compound, space group, case, method, remark, isotropic ⁹¹Zr hyperfine coupling a [MHz]
monoclinic O2Zr, "P2_1/c, monoclinic", "hydrogen at an interstitial site adjacent to hydrogen at an interstitial site, charge +1, spin 1/2, about C1 symmetry, nucleus: Zr with 7 O at 2.04 to 2.32 Å, 4.0 Å from the atom with the most spin", r2SCAN on HSE06 geometries, "hardly checked against measurements for such a metal; this charge is never the stable one; much of the isotropic part may be the PAW potential's error; the isotropic part is numerically unsure by about 3 MHz; the orbital term is left out, and may be large; the isotropic part lacks core polarization; in a test radical the isotropic part was over 25% off the all-electron value", 6.24